Computed values

With HSE06, we obtain for the complex formed by Y substituting for Al and the O self-interstitial in alpha-Al2O3 [R-3c, no. 167] (charge -1, spin 1/2, about C1 symmetry, nucleus: Al with 6 O at 1.84 to 2.04 Å, 1.9 Å from the atom with the most spin) (remark: this charge is never the stable one) a quadrupole coupling constant C_Q(²⁷Al) of 5.20 MHz, a nuclear quadrupole coupling asymmetry η of 0.87, a site spin magnetisation (Voronoi-cell integration) of -0.005 electrons, a s-orbital spin population in the atom's PAW sphere of -0.001 electrons, a l = 1 component of the spin population in the atom's PAW sphere of -0.003 electrons and a d-orbital spin population in the atom's PAW sphere of -0.001 electrons.
With LDA, we obtain for Ruddlesden-Popper Ba4Ti3O10 (stress-free) (remark: not checked against measurements) a ΔE_f relative to 3 perovskite BaTiO3 + 1 rocksalt BaO of -416.3 meV per formula unit.